{"compound": "Ba3Ge2Se2", "space_group": "Amm2", "system": "neutral selenium vacancy defect", "method": "r2SCAN+rVV10", "vacancy-induced Δμ_tot [Bohr magnetons]": 1.96}
{"compound": "indium zirconium nitride (InZr2N2)", "space_group": "R3m", "method": "DFT (r2SCAN)", "modulus of rigidity [GPa]": 70, "elastic modulus [GPa]": 180}
{"compound": "barium metaniobate (BaNb2O6)", "space_group": "P-3", "method": "DFT (r2SCAN)", "mass density [g/cm3]": 4.94, "ΔE vs. competing phases [meV atom⁻¹]": 11, "cohesive energy of the solid [eV/atom]": 6.66, "measured": "BaNb2O6 (phase not stated): density 5.44 g/cm³"}
{"compound": "UFe2SiC", "space_group": "Cmcm", "method": "DFT (r2SCAN)", "magnetic moment per atom [μ_B/atom]": 0.00}
{"compound": "manganese titanium nitride (Mn2Ti7N9)", "space_group": "Fm-3m", "system": "neutral nitrogen vacancy defect, N-rich", "method": "DFT (r2SCAN)", "defect formation enthalpy ΔH_f [eV]": 0.75}
{"compound": "ReAu5Bi3Sb3As6", "space_group": "P-3", "system": "(10-11) surface", "method": "the study of adsorption in HSE06 (starting from r2SCAN's structures)", "ΔE_ads(COOH) at the HSE06 level [eV]": -0.52}
{"compound": "potassium niobium nitride (KNbN2)", "space_group": "P41212", "system": "interstitial helium", "method": "DFT (r2SCAN)", "interstitial helium binding energy [eV]": -0.51, "ΔV_rel(He_i) [Å³]": 1.4, "He-induced change in net cell magnetic moment (one atom added) [Bohr magnetons]": 0.00}
{"compound": "Ba2Ni2GeP", "space_group": "Cmc21", "method": "DFT (r2SCAN)", "modulus of rigidity [GPa]": 29, "elastic modulus [GPa]": 76}
{"compound": "intermetallic Ta19Nb4PbBi", "space_group": "P4mm", "system": "spin polarization neglected", "method": "DFT (r2SCAN)", "formation enthalpy [eV/atom]": 0.02}
{"compound": "chromium iron silicide (Cr17FeSi36)", "space_group": "P4/mmm", "system": "compare: mixture", "method": "RPBE", "V_RPBE [Å3/atom]": 12.11, "formation energy computed using the RPBE functional [eV/atom]": -0.315, "largest atomic magnetic moment calculated with the RPBE functional [Bohr magnetons]": 1.01}
{"compound": "V3Te2Br4", "space_group": "P-3m1", "method": "r2SCAN+rVV10", "mass density [g/cm3]": 5.26, "ΔE vs. competing phases [meV atom⁻¹]": 42, "cohesive energy of the solid [eV/atom]": 3.85, "electronic DOS g(E_F) [per eV per atom]": 0.16}
{"compound": "InSi24As8", "space_group": "P-3m1", "method": "DFT (r2SCAN)", "volume per atom [Å3/atom]": 23.1}